Calculated properties

Within PBEsol+D3(BJ), AsCa₂K₂P (P4mm) (remark: doubtful: it includes the strain energy of another functional's geometry) is found to have an enthalpy of mixing ΔH_mix from the P4/nmm end members KCaAs and KCaP of 1.302 meV atom⁻¹.